Compound; Space group; System; Theory; Total magnetic moment change ΔM upon vacancy formation [μ_B]
Pb₂Bi₂S₅; Pnma; neutral S vacancy (V_S); r2SCAN+rVV10; 0.00
AgCu₂AsTe₄; I-42m; neutral Cu vacancy (V_Cu); r2SCAN; 0.00